Computed values

SiHCH2CHCH2 adsorbed on Si-terminated PtSi(011) (axes b < a < c) | rev-vdW-DF2 | adsorbate net charge from Bader charge analysis -0.67 e | adsorbate-induced work function change, one adsorbate per 1.58 nm² -0.45 eV | upper end of the adsorbate's harmonic vibrational spectrum 2992 cm⁻¹
oxygen interstitial defect in amorphous In-Ga-Zn oxide of metal composition In:Ga:Zn = 1:3:6, at a site where it rests at charge 0 as a peroxide ion, with O bonded to Ga at 2.25 Å, In at 2.27 Å, and O bonded to Ga at 1.92 Å, Zn at 2.03 Å, Zn at 2.27 Å, Fermi level at the conduction band minimum, against ½O2 | HSE06 hybrid DFT (remark: a learned potential made the glass; not checked against measurements, and a related check on crystals missed; one site in one model) | energy required to form the defect in charge state 0 0.84 eV | energy required to form the defect in charge state -2 -1.02 eV
Bernal-stacked bilayer BN in the parallel Ab Bc configuration, compressed along the stacking direction at 4 GPa, stacking written bottom first, anions in caps | optB86b-vdW (remark: not checked against measurements) | absolute VBM position (referenced to the vacuum above) -5.802 eV | conduction band minimum relative to the top vacuum level -1.438 eV
bare W(110) slab, (cyclopentadienyl)tris(dimethylamido)hafnium adsorbed on a full inhibitor layer of diethyl sulfide (bound by Et2S → C2H5S* + C2H5*; 2.7 per nm²), 1.48 nm² slab cell, gas phase at 10 Pa | transition-state theory on r2SCAN+rVV10 (remark: not checked against measurements; with estimated vibrations) | log₁₀ of the equilibrium fractional surface coverage of the undissociated molecule at 250 °C, reactions excluded -8.6
P21/c HfO2 with 6.25% of the cations replaced by Y and 6.25% by Nb, epitaxially strained to the (001) plane of the polar phase at -2% biaxial strain, in its own lowest-energy orientation, single Hf28Y2Nb2O64 SQS | r2SCAN+rVV10 (remark: not checked against measurements) | min(a_pc, b_pc, c_pc) 4.930 Å | second-longest pseudocubic lattice parameter 5.135 Å | longest edge of the pseudocubic cell 5.340 Å
amorphous In-Ga-Zn oxide (In:Ga:Zn = 3:2:1), O atom (bonded to 3 In; 1.65 Å from the defect) at an O vacancy holding two H (charge +2; as one H on metal and a hydroxyl; the missing O was bonded to 2 In, 1 Ga and 1 Zn; nearest metals Ga at 1.9 Å, Zn at 2.4 Å, In at 2.7 Å, In at 3.0 Å and In at 3.7 Å) | HSE06 on r2SCAN geometries (remark: such values missed their lab check; a learned potential made the glass) | ¹⁷O quadrupole coupling constant (C_Q) 3.35 MHz
one H2S molecule interacting with a free-standing graphene sheet with a ring hexavacancy whose 6 edge atoms are each bonded to one H atom, at the saddle point for passage through the sheet | r2SCAN+rVV10 | harmonic wavenumber ν̃ of the highest-frequency guest mode (rigid membrane) 2671 cm⁻¹ | guest harmonic frequency ω (mode 2 in descending order, sheet held rigid) 2652 cm⁻¹ | fixed-sheet ν̃_harm of the 3rd highest guest mode 1162 cm⁻¹ | harmonic wavenumber of guest mode 4 in descending order of frequency (sheet held fixed) 560 cm⁻¹ | harmonic wavenumber of guest mode 5 in descending order of frequency (sheet held fixed) 522 cm⁻¹ | harmonic wavenumber of guest mode 6 in descending order of frequency (sheet held fixed) 351 cm⁻¹
an isolated pair of neutral Cu and Cs atoms, lowest electronic state found | scalar-relativistic r2SCAN (remark: the basis may hold a barely bound electron too tightly) | HOMO energy at 0.4 Å -0.79 eV